First-principles data

body-centered cubic V, under biaxial strain of -2% in the (111) plane; PBEsol+DMFT; largest lasting moment of a d shell in the paramagnet: 0.313 μB; largest instantaneous moment of a d shell: 1.918 μB; mass enhancement of the quasiparticles: 1.340
NiCo in Pmma, #51, P = 20 GPa; PBEsol+DMFT; largest lasting moment of a d shell in the paramagnet: 0.861 μB; largest instantaneous moment of a d shell: 1.607 μB; mass enhancement of the quasiparticles: 2.161
MnEr2BaO5 in Immm, #71; PBEsol+DMFT; largest lasting moment of a d shell in the paramagnet: 4.679 μB; largest instantaneous moment of a d shell: 4.713 μB
CoIrLu2 in P4/mmm, #123; PBEsol+DMFT; largest lasting moment of a d shell in the paramagnet: 0.488 μB; largest instantaneous moment of a d shell: 1.504 μB; mass enhancement of the quasiparticles: 1.842